First-principles data

Within r2SCAN+rVV10, Ba₂NiUS₅ [Cmc2₁, no. 36] is found to have a formation energy of -1.8 eV/atom.
SrYAl [Cmcm, no. 63] was studied in r2SCAN, where its formation energy equals -0.2 eV/atom.